Computed values

AM05 run on Sr2RuSnO6 (P4/mmm) finished: electronic density of states near the Fermi level (within about 0.2 eV) = 0.455 states/eV per atom, spin polarisation near the Fermi level = -10.37 %, maximum atom-resolved spin moment = 0.684 μB
PET-OMat-S (machine-learned potential) run on monoclinic CsK3Hg4Sb4 (P2/m, #10), uniaxial strain ∥ [100]: +4.5% finished: volume = 38.9 A^3/atom
GFN1-xTB (tight binding) run on Si5C3Ge2 (R3m), +3.38% shear strain between [0001] and [1-100] finished: electronic density of states near the Fermi level (within about 0.2 eV) = 0.188 states/eV per atom
PBE+D3(BJ) run on Al4Te2SeS (P3m1) finished: volume = 26.6 A^3/atom
PET-MAD-S 1.6 (machine-learned potential) run on tetragonal GaAl2P3 (I-4m2, #119), using the GaAl2As3 cell parameters finished: elastic stiffness coefficient c44 = 53.08 GPa, VRH Poisson's ratio = 0.169, longitudinal sound velocity vl (polycrystalline) = 6.443 km/s, S-wave velocity of the polycrystalline material = 4.067 km/s, Debye temperature ΘD from the average sound velocity = 469.3 K
LDA run on Cu4Zn4AsP3 (P-43m) finished: volume = 14.5 A^3/atom
PBE run on rock-salt zirconium(III) nitride (Fm-3m, #225) finished: Debye temperature ΘD from the average sound velocity = 658.2 K; vs measured: Debye temperature 515 K (B1, calorimetric, computed per mole of metal atoms, not per mole of all atoms, low-temperature specific heat)
PBE run on tetragonal Fe2Co3Ni3 (P-4m2, #115) finished: volume = 11.1 A^3/atom
PBEsol run on tetragonal HfZrSi2O8 (I-4m2, #119) finished: computed minimum direct band gap = 4.955 eV
PBEsol run on tetragonal SrCaTa2O6 (I-42m, #121), using the SrCaRu2O6 cell parameters finished: electronic density of states near the Fermi level (within about 0.2 eV) = 0.266 states/eV per atom
SCAN run on cubic CsNaMnH6 (F-43m, #216) finished: magnetic moment per atom = 0.33 μ_B/atom
r2SCAN run on trigonal Pd4Au3Ag2In3 (P-3m1, #164) finished: volume = 17.3 A^3/atom